First-principles data

When Sc on Ga's site next to a vacancy of Ga in wurtzite GaN (P63mc) (charge -2, spin 1/2, about C1 symmetry, nucleus: Ga with 4 N at 1.92 to 1.95 Å, 1.93 Å from the atom with the most spin) is calculated with HSE06 hybrid DFT (remark: the isotropic part lacks core polarization), the Fermi contact term for ⁶⁹Ga is -96.9 MHz and the anisotropic part (A∥ − a<sub>iso</sub>)/2 of the ⁶⁹Ga hyperfine interaction is 3.21 MHz.

We ran RPBE//rev-vdW-DF2 on the reaction MoF5* → MoF4* + F* on Si-terminated Mo3Si(110) precovered with 17.7 Si per nm² (1.35 nm² cell) (remark: the barrier may be too high, as the path starts above the reactants' lowest state; the surface itself rearranges; the search may have missed a lower arrangement of the layer; the barrier may be too low, as DFT didn't follow the whole path) and found that its transition-state energy relative to the gas-phase reactant is -0.43 eV and its coverage-induced shift of the transition-state energy from its clean-surface value, both relative to the gas phase is 0.94 eV.

When MoH2Cp2 adsorbed on Mo(110) precovered with 11.4 H per nm² (cell cross-section 1.75 nm^2) is calculated with rev-vdW-DF2 (remark: an adsorbate's ring lies on the surface, and has nearly left its metal; an adsorbed state may be short-lived), the q<sub>Bader</sub>(ads) is -1.13 e.

We ran DD-r2SCAN on a V<sub>Hf</sub>-H<sub>i</sub> pair in monoclinic HfO<sub>2</sub> (#14) (overall spin moment 0 μB when the defect charge is +1, 1 μB when it is 0, metastable arrangement when it is +1) (remark: may be a broken-symmetry spin state; such values missed their lab check) and found that its effective phonon frequency ħΩ for charge state +1 in the +1/0 configuration coordinate diagram is 25 meV, its reorganization energy in charge state 0, from the optimized geometry of charge state +1 is 1.25 eV, its mean number of phonons emitted (Huang–Rhys factor) on relaxing in charge state 0 from the charge +1 geometry is 39, its effective phonon frequency ħΩ for charge state 0 in the +1/0 configuration coordinate diagram is 27 meV and its emission bandwidth at 0 K for electron capture by a center of charge +1 is 0.51 eV.

When the reaction F(g) → F(surface) on Ir(111), with a quarter layer of O in fcc hollows (2×2), after adsorbing 3.9 F per nm² (1.02 nm² cell) is calculated with RPBE//r2SCAN+rVV10 (remark: r2SCAN+rVV10 missed its lab check), the mean differential reaction energy over the range from zero to this coverage is -3.15 eV.

We ran ωB97M-V without VV10//ωB97X-D3(BJ) on gaseous Cr(CO)4(SMe2) (name: tetracarbonyl(dimethyl sulfide)chromium) and found that its permanent dipole moment (PDM) is 5.84 D.

When Si–C bond cleavage by aqueous HF<sub>2</sub>⁻ in the low-k organosilicate cluster model Si(CH<sub>3</sub>)(OH)<sub>2</sub>-CH<sub>3</sub> (3 extra explicit water molecules, etchant 1 M, non-lowest alternative pathway, dissociative route) is calculated with ωB97M-V/SMD//B3LYP-D4 (remark: this method missed its lab check; rough, as a constrained structure stands in for a saddle), the largest free energy barrier at 25 °C measured from the reactants or any preceding minimum is 175.8 kJ/mol.

We ran PW6B95-D3(BJ)//ωB97X-D3(BJ) on the vapor-phase conversion of PtF<sub>6</sub> and SiH<sub>2</sub>Cl<sub>2</sub> into PtClF<sub>5</sub> and SiH<sub>2</sub>ClF by exchange of ligands (remark: not checked against measurements; a lower saddle may exist; strong spin-orbit coupling is left out) and found that its enthalpy of the transition state at 298 K relative to the separated reactants for step 2 of 2 on the triplet pathway is -51.5 kJ/mol.

When the formation of ring-opened SiHN(C(CH<sub>3</sub>)(NCH<sub>3</sub>))(CH<sub>3</sub>)* from cyclo[C(CH<sub>3</sub>)N(CH<sub>3</sub>)SiHN(CH<sub>3</sub>)]* on Ni(111) is calculated with rev-vdW-DF2 (remark: not checked against measurements), the ΔE<sub>rxn</sub> (species adsorbed separately) is -0.37 eV.

When an In atom (bonded to 5 O and 1 H; to 5 O without the defect; 2.01 Å from the defect) at an O vacancy holding one H (charge -1; as H on metal; the missing O was bonded to 1 In and 2 Ga; nearest metals In at 1.8 Å, Ga at 1.8 Å, Ga at 2.4 Å, Zn at 2.8 Å and In at 2.9 Å) in amorphous In-Ga-Zn-O (In:Ga:Zn = 2:3:1) is calculated with LAK on r2SCAN geometries (remark: such values missed their lab check, which had only other elements; a learned potential made the glass; metals trap two of the electrons, and in HSE06 such forms are almost never as stable as charge +1), the ¹¹⁵In NMR quadrupolar coupling parameter C_Q is 110 MHz.

We ran rev-vdW-DF2 on the TiBr<sub>3</sub>–Br bond-breaking step TiBr<sub>4</sub>* → TiBr<sub>3</sub>* + Br* on Al-terminated Al<sub>3</sub>Ti(110) with 3.6 CH<sub>3</sub>CH(CH<sub>2</sub>)CH<sub>3</sub> nm⁻² preadsorbed (cell cross-section 1.4 nm^2) (remark: this method missed its lab check on clean surfaces' barriers; the layer rearranges into a higher form than its reference, and a lower one may exist; it binds differently on the clean surface; the clean surface's value is doubtful) and found that its coverage-induced shift of the transition-state energy from its clean-surface value, both relative to the gas phase is 2.39 eV.

When a freestanding 3.06-nm-thick (11-20)-oriented thin film of WC (#187) (thickness of 21 atomic planes) is calculated with PBEsol on rescaled r2SCAN geometries (remark: not checked against measurements), the energy per atom relative to the bulk crystal at 0 K is 0.176 eV per atom and the effective surface energy γ<sub>eff</sub> at 0 K (excess energy per nominal area) is 4.17 J/m².

We ran r2SCAN meta-GGA on an O atom (neighbours Ga at 1.91 Å (which has 5 O), Zn at 1.93 Å (4 O), Zn at 2.05 Å (4 O), Zn at 2.08 Å (4 O); 2.76 Å from the defect) at interstitial H (charge -1; as H on metal; nearest metals Zn at 1.6 Å, Ga at 2.6 Å, Zn at 2.7 Å, Zn at 3.0 Å and Ga at 3.0 Å) in a-GaZnO (Ga:Zn = 1:5) (remark: not checked against measurements; a learned potential made the glass; usually not the lowest form at this charge; includes a lasting rearrangement of the glass; without the cell's charged background, about 0.2 eV higher per unit of positive charge; with the core hole its sign may differ) and found that its initial-state contribution to the O 1s binding energy shift from the average over O atoms in the defect-free film is 0.17 eV and its initial-state contribution to the O 1s binding energy shift, referenced to the same atom with no defect present is -0.29 eV.

We ran rev-vdW-DF2//r2SCAN+rVV10 on the ligand transfer F* + AlCl(CH3)2 → Cl* + AlF(CH3)2, which hands Cl to a top La atom (originally bonded to 9 F; already with 2 Cl in place of as many F) on LaF<sub>3</sub> (0001) (1.33 nm^2 surface supercell) (remark: not checked against measurements) and found that its binding energy of the reactant on the surface before reaction (negative if bound) is -1.58 eV, its ΔE<sub>rxn</sub> (separated reactants → separated products) is -0.31 eV, its energy of the adsorbed products relative to the separated reactants, before desorption is -1.97 eV and its desorption energy of the product molecule is 1.66 eV.

We ran HSE06-D3(BJ) on r2SCAN+rVV10 geometries on 1H-WSe<sub>2</sub> monolayer (free-standing) with two nearest-possible Se vacancies on opposite faces, plus one B atom (remark: r2SCAN+rVV10 missed the one such barrier measured; bonds of the sheet break open; partly strain, at r2SCAN+rVV10's lattice constant) and found that its transition-state energy for permeation relative to the free atom is -5.53 eV and its penetration TS energy referenced to an adatom on the defect-free sheet is -3.45 eV.

When wurtzite GaN with Be on 12.5% of the cation sites and Ge on 12.5% of the cation sites (stress-free, one quasi-random Ga36Be6Ge6N48 cell) is calculated with r2SCAN+rVV10, the ECN(N) is 3.9 and the average first-shell bond length of N is 1.909 Å.